Calculated properties

Ga3AlN3P (space group P3m1) by PET-OMat-S (machine-learned potential) → single-crystal elastic constant C44 64.89 GPa, VRH Poisson's ratio 0.260, hardness (Vickers, empirical estimate) 11.01 GPa, speed of sound (longitudinal, polycrystalline) 6.899 km/s, transverse acoustic velocity vT in polycrystalline form 3.929 km/s, θD from elastic constants 544.8 K